DFT results

Calculations on K3Mn2H2Cl5 (Immm) with r²SCANh yield a largest atomic moment of 3.91 μB, a magnetisation of 0.00 T and a lead of parallel spins over the best other order of -40 meV per magnetic atom. Calculations on Zr32N43 (C2/m) with r²SCAN (remark: the magnetic order is undecided) yield a largest atomic moment of 0.19 μB, a magnetisation of 0.01 T, a size of the spin polarisation at Fermi level of 40 % and a lead of parallel spins over the best other order of 0.0 meV per magnetic atom. Calculations on tetragonal Pt<sub>9</sub>OsNi<sub>8</sub>Co<sub>2</sub> (I4/m, no. 87) with r²SCAN yield a largest atomic moment of 2.23 μB, a magnetisation of 0.71 T, a size of the spin polarisation at Fermi level of 48 % and a lead of parallel spins over the best other order of 22 meV per magnetic atom. Calculations on Pb12Ti11TcO35Cl (P4mm) with r²SCAN yield a largest atomic moment of 2.17 μB, a magnetisation of 0.00 T and a lead of parallel spins over the best other order of -6 meV per magnetic atom.